{"compound": "bare Si0.5Ge0.5(100), with buckled dimers (p(2×2))", "system": "surface Si atom (bonded to 2 Si and Ge, and to C of the adsorbate; 0.6 Å below the adsorbate-free surface's top heavy atom) beside intact adsorbed Ru(EtCp)2, coverage 0.82 per nm²", "method": "HSE06 ΔSCF on r2SCAN+rVV10 geometries", "remark": "its lab check passed, but had no case like this; one random arrangement of the alloy; partly dissociated, with a bond stretched by over 18%", "Si 2p3/2 core-level binding energy (CLBE, from the surface's pre-adsorption vacuum level, aligned to one measured peak) [eV]": 104.43, "binding energy offset of the silicon 2p3/2 photoemission peak from the substrate's own peak [eV]": 0.20}